Calculated properties

Mg2ZrSe4 (Cmmm); r2SCAN+rVV10 (remark: the crystal is unstable); ΔE for loss of solid elemental Se: 0.99 eV per Se atom
AlGeSe (P2/m); r2SCAN+rVV10 (remark: the crystal is unstable); ΔE for loss of solid elemental Se: 1.66 eV per Se atom
magnesium aluminum selenide (MgAl2Se4) (P-3m1); r2SCAN+rVV10 (remark: the crystal is unstable); ΔE for loss of solid elemental Se: 1.66 eV per Se atom